{"compound": "Na2PmYF8", "space_group": "I-4m2", "method": "HSE06 hybrid DFT", "remark": "4f levels left out", "calculated E_g [eV]": 9.18}